[r2SCAN+rVV10 and r2SCAN] GaBiTe [Cm]: strongest infrared line wavenumber = 175 cm^-1, intensity of the strongest infrared line = 93.3 km/mol, infrared intensity sum = 275 km/mol, maximum polar LO phonon wavenumber = 235 cm^-1